{"formula": "Rh(111) (clean surface)", "case": "ordered monolayer of the amine C12H27N (R-NH2 → RNH2*, R = dodecyl), 4.02 molecules per nm², 1 per cell", "xc": "BEEF-vdW on rev-vdW-DF2 geometries", "remark": "not checked against measurements", "average reaction energy per adsorbate (uncoated surface and gas as reference, negative = favourable) [eV]": -1.40, "work function of the unfunctionalized surface [eV]": 5.36}
{"formula": "bare hex-La2O3(0001)", "case": "ordered monolayer of the phosphonic acid C12H27O3P (R-PO(OH)2 → RPO3H* + H*, R = dodecyl, H* on a surface anion), 2.99 molecules per nm², 2 per cell", "xc": "r2SCAN+rVV10 on rev-vdW-DF2 geometries", "remark": "not checked against measurements; protons moved, so the layer isn't quite the equation's product; includes a rearrangement of the surface", "average reaction energy per adsorbate (uncoated surface and gas as reference, negative = favourable) [eV]": -4.85}
{"formula": "adsorbate-free MgO(100)", "case": "ordered monolayer of the amine C6H7N (R-NH2 → RNH2*, R = phenyl), 3.79 molecules per nm², 2 per cell", "xc": "BEEF-vdW on rev-vdW-DF2 geometries", "remark": "not checked against measurements", "average reaction energy per adsorbate (uncoated surface and gas as reference, negative = favourable) [eV]": -0.68}
{"formula": "Au(111) (clean surface)", "case": "ordered monolayer of the phosphonic acid C6H2F5O3P (R-PO(OH)2 → RPO3H* + ½ H2, R = pentafluorophenyl), 3.92 molecules per nm², 2 per cell", "xc": "rev-vdW-DF2", "remark": "not checked against measurements; without the herringbone reconstruction", "average reaction energy per adsorbate (uncoated surface and gas as reference, negative = favourable) [eV]": -0.79, "ΔE_rxn per unit area (vs uncoated surface + gas, negative if exothermic) [eV/nm²]": -3.1, "work function of the unfunctionalized surface [eV]": 5.49}
{"formula": "Nb(110) (clean surface)", "case": "ordered monolayer of the amine C4H11N (R-NH2 → RNH2*, R = butyl), 4.34 molecules per nm², 1 per cell", "xc": "rev-vdW-DF2", "remark": "not checked against measurements", "average reaction energy per adsorbate (uncoated surface and gas as reference, negative = favourable) [eV]": -1.21, "ΔE_rxn per unit area (vs uncoated surface + gas, negative if exothermic) [eV/nm²]": -5.3, "work function of the unfunctionalized surface [eV]": 4.68}
{"formula": "β-Ga2O3, clean (010) surface", "case": "ordered monolayer of the carboxylic acid C5H10O2 (R-COOH → RCOO* + H*, R = butyl, H* on a surface anion), 1.46 molecules per nm², 1 per cell", "xc": "r2SCAN+rVV10 on rev-vdW-DF2 geometries", "remark": "not checked against measurements; the uncoated surface has a lower, rebuilt form", "average reaction energy per adsorbate (uncoated surface and gas as reference, negative = favourable) [eV]": -3.78}
{"formula": "bare TiN(100)", "case": "ordered monolayer of the carboxylic acid C7HF5O2 (R-COOH → RCOO* + ½ H2, R = pentafluorophenyl), 3.2 molecules per nm², 2 per cell", "xc": "optB88-vdW on rev-vdW-DF2 geometries", "remark": "not checked against measurements", "average reaction energy per adsorbate (uncoated surface and gas as reference, negative = favourable) [eV]": -3.02}
{"formula": "Ag(111) (clean surface)", "case": "ordered monolayer of the phosphonic acid C10H6F17O3P (R-PO(OH)2 → RPO3* + H2, R = 1H,1H,2H,2H-perfluorodecyl), 3.47 molecules per nm², 1 per cell", "xc": "BEEF-vdW on rev-vdW-DF2 geometries", "remark": "not checked against measurements", "average reaction energy per adsorbate (uncoated surface and gas as reference, negative = favourable) [eV]": -0.61, "work function of the unfunctionalized surface [eV]": 4.63}
{"formula": "Cu(110) (clean surface)", "case": "ordered monolayer of the amine C6H7N (R-NH2 → RNH2*, R = phenyl), 4.46 molecules per nm², 2 per cell", "xc": "rev-vdW-DF2", "remark": "not checked against measurements; a thicker slab binds a little more weakly", "average reaction energy per adsorbate (uncoated surface and gas as reference, negative = favourable) [eV]": -0.97, "ΔE_rxn per unit area (vs uncoated surface + gas, negative if exothermic) [eV/nm²]": -4.3}
{"formula": "clean monoclinic ZrO2(001)", "case": "ordered monolayer of the thiol C6H6S (R-SH → RS* + H*, R = phenyl, H* on a surface anion), 3.73 molecules per nm², 1 per cell", "xc": "r2SCAN+rVV10 on rev-vdW-DF2 geometries", "remark": "not checked against measurements; the surface may rebuild to a lower form", "average reaction energy per adsorbate (uncoated surface and gas as reference, negative = favourable) [eV]": -1.84}
{"formula": "clean rutile TiO2(110)", "case": "ordered monolayer of the amine C10H6F17N (R-NH2 → RNH2*, R = 1H,1H,2H,2H-perfluorodecyl), 2.09 molecules per nm², 2 per cell", "xc": "BEEF-vdW on rev-vdW-DF2 geometries", "remark": "not checked against measurements; sensitive to the slab's thickness", "average reaction energy per adsorbate (uncoated surface and gas as reference, negative = favourable) [eV]": -1.80}
{"formula": "pristine α-Al2O3(1-102)", "case": "ordered monolayer of the sulfonic acid C18H38O3S (R-SO3H → RSO3* + H*, R = octadecyl, H* on a surface anion), 2.74 molecules per nm², 2 per cell", "xc": "rev-vdW-DF2", "remark": "not checked against measurements", "average reaction energy per adsorbate (uncoated surface and gas as reference, negative = favourable) [eV]": -4.69, "ΔE_rxn per unit area (vs uncoated surface + gas, negative if exothermic) [eV/nm²]": -12.8}
{"formula": "adsorbate-free AlN(10-10)", "case": "ordered monolayer of the phosphonic acid C10H6F17O3P (R-PO(OH)2 → RPO3H* + H*, R = 1H,1H,2H,2H-perfluorodecyl, H* on a surface anion), 2.16 molecules per nm², 1 per cell", "xc": "r2SCAN+rVV10 on rev-vdW-DF2 geometries", "remark": "not checked against measurements; protons moved, so the layer isn't quite the equation's product", "average reaction energy per adsorbate (uncoated surface and gas as reference, negative = favourable) [eV]": -7.79}
{"formula": "Re(0001) (clean surface)", "case": "ordered monolayer of the phosphonic acid C12H27O3P (R-PO(OH)2 → RPO3H* + ½ H2, R = dodecyl), 3.81 molecules per nm², 1 per cell", "xc": "optB88-vdW on rev-vdW-DF2 geometries", "remark": "not checked against measurements", "average reaction energy per adsorbate (uncoated surface and gas as reference, negative = favourable) [eV]": -3.62}
{"formula": "clean rutile SnO2(110)", "case": "ordered monolayer of the alcohol C10H5F17O (R-OH → RO* + H*, R = 1H,1H,2H,2H-perfluorodecyl, H* on a surface anion), 3.11 molecules per nm², 2 per cell", "xc": "r2SCAN+rVV10 on rev-vdW-DF2 geometries", "remark": "not checked against measurements; sensitive to the slab's thickness", "average reaction energy per adsorbate (uncoated surface and gas as reference, negative = favourable) [eV]": -2.73}
{"formula": "β-Mo2N, clean (001) surface", "case": "ordered monolayer of the thiol C12H26S (R-SH → RS* + ½ H2, R = dodecyl), 5.54 molecules per nm², 1 per cell", "xc": "r2SCAN+rVV10 on rev-vdW-DF2 geometries", "remark": "not checked against measurements; r2SCAN+rVV10's magnetism here may be an artefact; the uncoated surface has a lower, rebuilt form", "average reaction energy per adsorbate (uncoated surface and gas as reference, negative = favourable) [eV]": -3.06}